NbWSe2Te2 [#156] | rev-vdW-DF2 | bulk modulus 42 GPa
LaY3P4 [#221] | r2SCAN meta-GGA | bulk modulus 85 GPa
SrCaIr4Ge4 [#65] | HSE06 hybrid DFT | bulk modulus 121 GPa
SrPdGa3 [#107] | PET-OMat-S (machine-learned potential) | bulk modulus 62 GPa
Ti2VIr2CuGa2 [#115] | MACE-MPA-0 (machine-learned potential) | bulk modulus 189 GPa
SnCGeSi5 [Pmm2] | DFT (PBEsol) | bulk modulus 90 GPa
Hg2Zn3S2Te3 [#160] | PET-MAD-S 1.6 (machine-learned potential) | bulk modulus 49 GPa
Cd2GeSe4 [I-42m] | MACE-MPA-0 (machine-learned potential) | bulk modulus 25 GPa
V3Ag [#223] | DFT (PBEsol) | bulk modulus 188 GPa
HfSe [#187] | PET-OMAD-S (machine-learned potential) | bulk modulus 137 GPa
ScInN2 [#164] | r2SCAN meta-GGA | bulk modulus 199 GPa
MgCd2ZnS4 [#156] | DFT (PBEsol) | bulk modulus 63 GPa
IrB (iridium monoboride) [#194] | DFT (PBEsol) | bulk modulus 344 GPa
RbNaLi2Te2 [#99] | DFT (PBEsol) | bulk modulus 16 GPa
TiMo2V [#216] | DFT (PBEsol) | bulk modulus 212 GPa
CdHgMg5S7 [#160] | PET-OMAD-S+D3(BJ) (machine-learned potential) | bulk modulus 61 GPa